First-principles data

Within DFT-r2SCAN, tetragonal CaLaY2Co (P4/mmm) is found to have a calculated band gap of 0.00 eV. monoclinic Cs2NpPuSe4 (P2/m) was studied in DFT-HSE06, where its calculated band gap equals 1.48 eV. Within DFT-HSE06, Sr2Bi2O7 (Imma) is found to have a calculated band gap of 1.67 eV. Within r2SCAN+rVV10, orthorhombic KNa2AlP2 (Ibam) is found to have a calculated band gap of 1.48 eV. Within DFT-HSE06, trigonal PbPaUS6 (P-31c) is found to have a calculated band gap of 1.42 eV. Within DFT-HSE06, monoclinic Li2NiMn2TiO8 (C2/m) is found to have a calculated band gap of 2.60 eV. triclinic C12H10Cl2HgN4 (P-1) was studied in DFT-HSE06, where its calculated band gap equals 4.25 eV. monoclinic Pd8BiTe2 (Cm) was studied in DFT-r2SCAN, where its calculated band gap equals 0.00 eV. As measured, UNiAl (P-62m) has a band gap of 0 eV (ZrNiAl type, a metal, no gap). hexagonal UNiAl (P-62m) was studied in DFT-r2SCAN, where its calculated band gap equals 0.00 eV. Experimentally, OsP4 (P21/c) has a band gap of 0.4 eV (r, CdP4 type, powder, 300 to 500 K, thermal gap, twice the resistivity activation energy, resistivity vs temperature). Within DFT-r2SCAN, α-OsP4 is found to have a calculated band gap of 0.83 eV. trigonal TlMgSbCl6 (P312) was studied in r2SCAN+rVV10, where its calculated band gap equals 3.34 eV. Rb9Au3O2 (P-3m1) was studied in DFT-HSE06, where its calculated band gap equals 0.00 eV.